Ti(OiPr)4 adsorbed on Ge(100)-(2×1), with one Cl on each dimer atom, 0.39 intact molecules per nm² by HSE06-D3//r2SCAN+rVV10 (remark: not checked against measurements) => ΔE_ads (negative means binding) -0.80 eV
rhombohedral perovskite LaAlO₃, W_La center, under the most favourable growth conditions for the dopant, Δμ_W = 0 eV and Δμ_La = -4.83 eV relative to the elemental phases by r2SCAN with HSE06 band edges (remark: the defect may not keep this charge in a larger cell; not checked against measurements) => energy of formation for net charge -3 with the electron chemical potential at the VBM 20.09 eV